Crystal & Space group & Method & Result \\
\hline
Gd3UO4Cl4 & Pmm2 & r²SCAN+U & ⟨V_Bader⟩(Gd) 15.3 Å³; ⟨V_Bader⟩(U) 19.1 Å³; ⟨V_Bader⟩(O) 12.1 Å³; ⟨V_Bader⟩(Cl) 25.3 Å³ \\
MoBr3 (molybdenum(III) bromide) & P63/mcm, hexagonal & r²SCAN+U+rVV10 & mean Bader charge on molybdenum atoms 1.51 e; mean Bader charge on bromine atoms -0.50 e \\
Ba5OSe4 & I4, tetragonal & r²SCAN+rVV10 & first-neighbor distance r(Ba–O) 2.51 Å; first-neighbor distance r(Ba–Se) 3.20 Å \\
NbPt2Zn & P4/mmm, tetragonal & r²SCAN & ⟨V_Bader⟩(Nb) 12.9 Å³; ⟨V_Bader⟩(Pt) 18.6 Å³; ⟨V_Bader⟩(Zn) 10.5 Å³ \\
AgRuO4 & I41/a, tetragonal & r²SCAN & stiffness coefficient c11 94.0 GPa; stiffness coefficient c12 52.4 GPa; stiffness coefficient c13 43.2 GPa; stiffness coefficient c33 64.3 GPa; stiffness coefficient c44 15.4 GPa; stiffness coefficient c66 24.5 GPa \\
C3H12Ag2Br2N6S3 & P2/c, monoclinic & HSE & theoretical smallest direct gap 3.98 eV; theoretical band gap with SOC 3.96 eV \\
C13H10CdFNO5 & P-1 & r²SCAN+rVV10 & stiffness coefficient c44 7.4 GPa; stiffness coefficient c55 6.8 GPa; stiffness coefficient c66 6.4 GPa; stiffness coefficient c14 -4.5 GPa; stiffness coefficient c15 -0.3 GPa; stiffness coefficient c16 -0.9 GPa \\
KHg2SeBr8 & P-1, triclinic & HSE & theoretical electronic band gap 1.25 eV \\
La3Cu2S6 & I4/mmm, tetragonal & r²SCAN & real part of the dielectric constant at a wavelength of 633 nm 7.9; Im(ε) at 633 nm 1.4 \\
YRh2CuB & P4/mmm, tetragonal & r²SCAN & stiffness coefficient c11 324 GPa; stiffness coefficient c12 132 GPa; stiffness coefficient c13 88.1 GPa; stiffness coefficient c33 295 GPa; stiffness coefficient c44 8.8 GPa; stiffness coefficient c66 87.9 GPa \\
CdGeI4 & C2/m, monoclinic & r²SCAN+rVV10 & first-neighbor distance r(Cd–I) 2.99 Å; first-neighbor distance r(Ge–I) 3.00 Å \\
Ba3Tc2O7 & I4/mmm, tetragonal & HSE & theoretical smallest direct gap 2.87 eV \\
Ba4GaBi4 & P42/nmc, tetragonal & r²SCAN+rVV10 & formation energy -0.97 eV atom⁻¹ \\
V2MoTe6 & C2/m, monoclinic & r²SCAN+rVV10 & magnetic moment per atom 0.00 Bohr magnetons per atom \\
CeVO4 & I41/amd & r²SCAN+U & magnetic moment per atom 0.00 Bohr magnetons per atom \\
RbSrNbSe4 & P21/m, monoclinic & r²SCAN & bandgap (r2SCAN, SOC not included) 1.92 eV \\
Na4Sb3AsSe8 & R-3m, rhombohedral & r²SCAN+rVV10 & formation energy -0.68 eV atom⁻¹ \\
PbB2S4 & P21/c, monoclinic & r²SCAN & formation energy -0.57 eV atom⁻¹ \\
ordered Na0.5Li0.5TiO2 & P1, triclinic & HSE & theoretical electronic band gap 1.73 eV \\
MnS2 (manganese disulphide) & C2/m, monoclinic & r²SCAN+rVV10 shifted to the HSE06 gap & theoretical E_onset − Eg 0.38 eV; direct optical absorption onset E_onset at 10 μm⁻¹ 1.51 eV; 589 nm absorption coefficient due to k-conserving transitions 24 per μm; maximum theoretical PV efficiency for a 0.5-micrometer-thick absorber (direct absorption only) 19.4 % \\
Cs2Ag2SnS4 & P42/mcm, tetragonal & r²SCAN+rVV10 & 5p orbital population per Cs atom (occupied states) 6.0; occupied Cs 5p band center relative to the valence band maximum -8.40 eV; 4d orbital population per Ag atom (occupied states) 9.8; occupied Ag 4d band center relative to the valence band maximum -3.04 eV; 5s orbital population per Sn atom (occupied states) 1.2; occupied Sn 5s band center relative to the valence band maximum -8.74 eV \\
Gd3Tl5 & Cmcm, orthorhombic & r²SCAN & 6p orbital population per Tl atom (occupied states) 2.0; centroid of the occupied Tl 6p PDOS (EF = 0) -2.37 eV \\
ordered Ba0.5Ca0.5Zn & Pmc21, orthorhombic & r²SCAN & 5p orbital population per Ba atom (occupied states) 6.0; centroid of the occupied Ba 5p PDOS (EF = 0) -14.25 eV; 3d orbital population per Zn atom (occupied states) 10; centroid of the occupied Zn 3d PDOS (EF = 0) -7.37 eV \\
ordered TiGa1.5Al0.5 & Cmmm, orthorhombic & r²SCAN & theoretical electronic band gap 0.00 eV \\